Crystal, Symmetry, Case, lab value, Method, Remark, Result
CuZnScSe3, "Cm, #8", -, -, DFT (PBEsol), -, CBM effective mass 0.30 m₀
InS, "Pnnm, #58", -, band gap 1.9 eV (orthorhombic), r2SCAN50, -, calculated band gap 4.96 eV
RbVCl6, "R-3, #148", -, -, r2SCAN meta-GGA, doubtful, static dielectric constant ε0 12.0
WFe2Ni, P4/mmm, at 5 GPa, -, TASK, -, magnetic moment per atom 0.54 μB/atom
InSnSb, "F-43m, #216", -, -, DFT-LDA, doubtful, D(E) averaged from about 0.4 eV below to about 0.4 eV above EF 0.500 states/eV per atom
Ti3Nb3Au2, "R32, #155", -, -, r2SCAN meta-GGA, -, basal-plane resistivity due to electron-phonon scattering at 300 K 61.74 micro-ohm cm; 300 K lattice-scattering resistivity along c 65.76 micro-ohm cm; electron-phonon interaction constant lambda 0.317; mean free path of electrons at 300 K 5.235 nm
SnSi7, "I-42m, #121", (001) plane strained biaxially by -1%, -, HSE03, -, calculated band gap 0.75 eV
B4P2AsSb, "Amm2, #38", -, -, GFN1-xTB (tight binding), doubtful, CBM effective mass 0.34 m₀
MgHgTe2, "I-42d, #122", at 2 GPa, -, r2SCAN meta-GGA, -, min. optical phonon freq. at Γ (imag. as negative) 20.46 cm-1; one-third of the trace of the high-frequency dielectric tensor 7.566; directionally averaged long-wavelength refractive index 2.751
Nb2W5, "R-3m, #166", (0001) plane strained biaxially by +1%, -, HSE12s, -, atomic volume 16.4 Å³/atom
ZrAs2O6F2, "P-3m1, #164", at 6 GPa, -, rVV10, -, atomic volume 12.4 Å³/atom
Cs2HgSnS4, "C2, #5", -, -, r2SCAN meta-GGA, doubtful: two programs disagree under PBEsol, unit cell dimension c 7.453 angstrom
MgMnPd4Au2N2, "I4/mmm, #139", -, -, DFT (PBEsol), not the ground state, c13 122.1 GPa; c33 268.6 GPa; c44 53.33 GPa; maximum atom-resolved spin moment 2.919 Bohr magnetons; ν_VRH 0.375
Sc3GaN, "Pm-3m, #221", -, -, DFT-LDA, -, min. optical phonon freq. at Γ (imag. as negative) 152.9 cm-1
NaOsF6, "R-3m, #166", -, -, vdW-DF-C09, -, maximum atom-resolved spin moment 2.013 Bohr magnetons
η-AuSn4, "Ccce, #68", "under uniaxial strain of +1.6% in the [001] direction, other dimensions fixed", -, MACE-MPA-0 (machine-learned potential), -, min. optical phonon freq. at Γ (imag. as negative) 14.96 cm-1